Calculations on a two-dimensional (2D) nanosheet of ordered GaTe₀.₅Se₀.₅ in R3m (2-layer-thick film) with CHGNet 0.3.0+D3(BJ) (machine-learned potential) yield a cleaving energy of 0.42 J/m². With PET-OMat-S+D3(BJ) (machine-learned potential), we obtain for neutral antisite S on the Mo sublattice (next to 6 Se) in W₂Mo₃S₃Se₇ in Cm (30 atoms per supercell, pure elements as reference) a formation enthalpy of 4.38 eV. With revPBE, we obtain for a (0001)-oriented corundum-type rhodium(III) oxide surface (t_film = 7.0 Å) an electron affinity of 4.40 eV. With GGA-PBEsol, we obtain for Pb3Si2GeC6 in P31m a volume per atom of 14.2 Å³/atom.